the aqueous half-reaction [CuF(H2O)5]⁺ + e⁻ ⇌ [CuF(H2O)2] + 3 H2O was studied in ωB97M-V/SMD//B3LYP-D4 with no outer waters and a literature proton hydration energy (remark: this method missed its lab check; the method's mean absolute error on like measurements is 0.49 V), where its E⁰ vs. standard hydrogen electrode equals 0.50 V.
Within ωB97M-V/SMD//B3LYP-D4 with no outer waters and a literature proton hydration energy, the aqueous half-reaction [MoOF3(OH)(H2O)]⁻ + e⁻ ⇌ [MoF3(OH)3]²⁻ (remark: this method missed its lab check; the method's mean absolute error on like measurements is 0.49 V; a species may have a lower form) is found to have an E⁰ vs. standard hydrogen electrode of -0.90 V.
the aqueous half-reaction [PtCl3(OH)(H2O)2] + 2 e⁻ ⇌ [PtCl3(OH)]²⁻ + 2 H2O was studied in ωB97M-V/SMD//B3LYP-D4 with 12 explicit outer waters plus a DLPNO-CCSD(T) correction found without them (remark: the method's mean absolute error on like measurements is 0.09 V), where its E⁰ vs. standard hydrogen electrode equals 0.75 V.
the aqueous half-reaction [Cu(OH)3(H2O)] + H2O + H⁺ + e⁻ ⇌ [Cu(OH)2(H2O)3] was studied in ωB97M-V/SMD//B3LYP-D4 with no outer waters (remark: this method missed its lab check; the method's mean absolute error on like measurements is 0.49 V), where its E⁰ vs. standard hydrogen electrode equals 2.11 V.
Within PBE0-D3(BJ)/SMD//B3LYP-D4 with 12 explicit outer waters, the aqueous half-reaction [RuO2F(OH)(H2O)] + H2O + 2 H⁺ + 2 e⁻ ⇌ [RuF(OH)3(H2O)2] (remark: the method's mean absolute error on like measurements is 0.19 V) is found to have an E⁰ vs. standard hydrogen electrode of 1.22 V.
Within r2SCAN-D4/SMD//B3LYP-D4 with no outer waters and a literature proton hydration energy, the aqueous half-reaction [Ce(C2H4O2)(OH)(H2O)7]³⁺ + e⁻ ⇌ [Ce(C2H3O2)(H2O)7]²⁺ + H2O (ligand, in any protonation state: acetate) (remark: the same calculation in ωB97M-V/SMD missed its lab check; the method's mean absolute error on like measurements is 0.26 V; Ce's f orbital was held fixed, which can move it by several kJ/mol) is found to have an E⁰ vs. standard hydrogen electrode of 1.38 V.
Within ωB97M-V/C-PCM//B3LYP-D4 with no outer waters and a literature proton hydration energy, the aqueous half-reaction [WO(OH)(H2O)4]²⁺ + e⁻ ⇌ [W(OH)3(H2O)3]⁺ (remark: the same calculation in ωB97M-V/SMD missed its lab check) is found to have an E⁰ vs. standard hydrogen electrode of 0.33 V.
Within PBE0-D3(BJ)/SMD//B3LYP-D4 with no outer waters, the aqueous half-reaction [PtCl3(OH)3]²⁻ + 2 H⁺ + 2 e⁻ ⇌ [PtCl3(OH)]²⁻ + 2 H2O (remark: the same calculation in ωB97M-V/SMD missed its lab check; the method's mean absolute error on like measurements is 0.38 V) is found to have an E⁰ vs. standard hydrogen electrode of 1.12 V.